| formula | space group | method | calculated E_gap [eV] |
|---|---|---|---|
| CdHg2S3 | Cmc2_1, No. 36 | DFT-r2SCAN | 0.43 |